- LiIO3 (P63), (10-10) surface, 18.7 Å film: vdW-DF-C09 (remark: doubtful: it includes the strain energy of another functional's geometry) surface energy 0.90 J/m²
- Fe2Rh2Pt5 (Fmmm), (001) surface, 11.5 Å film: DFT (PBEsol) surface energy 2.41 J/m²
- CaTl2Br4(100) slab (C2/m, No. 12), slab thickness = 6.1 Å: r2SCAN+SOC (remark: doubtful: it includes the strain energy of another functional's geometry) surface energy 0.09 J/m²
- Ca4Ag2InGa(11-20) slab (R-3m, No. 166), slab thickness = 10.4 Å: r2SCAN+SOC (remark: doubtful: it includes the strain energy of another functional's geometry) surface energy 0.68 J/m²
- Mo2Ni(101) slab (I4/mcm, No. 140), slab thickness = 9.2 Å: MACE-MPA-0 (machine-learned potential) surface energy 2.51 J/m²
- TlNiO3 (Pnma), (001) surface, 7.8 Å film: HISS (remark: doubtful: it includes the strain energy of another functional's geometry) surface energy 0.92 J/m²
- Ti2TaW2Mo4 (C2/m), (001) surface, 6.7 Å film: HSE06 hybrid DFT (remark: doubtful: it includes the strain energy of another functional's geometry) surface energy 2.89 J/m²
- GaAlBi2(11-20) slab (R3m, No. 160), slab thickness = 11.2 Å: rev-vdW-DF2 (remark: doubtful: it includes the strain energy of another functional's geometry) surface energy 0.48 J/m²
- Pt2NiCu3(001) slab (I41/amd, No. 141), slab thickness = 11.0 Å: optPBE-vdW (remark: doubtful: it includes the strain energy of another functional's geometry) surface energy 1.71 J/m²
- V2MoSi(110) slab (Ama2, No. 40), slab thickness = 3.8 Å: r2SCAN+D3(BJ) (remark: doubtful: it includes the strain energy of another functional's geometry) surface energy 3.20 J/m²
- MgAgCu2(100) slab (I4/mmm, No. 139), slab thickness = 7.7 Å: HSE06 hybrid DFT (remark: doubtful: it includes the strain energy of another functional's geometry) surface energy 1.04 J/m²
- Al8Si(101) slab (I4/mmm, No. 139), slab thickness = 7.2 Å: r2SCAN+rVV10 surface energy 1.22 J/m²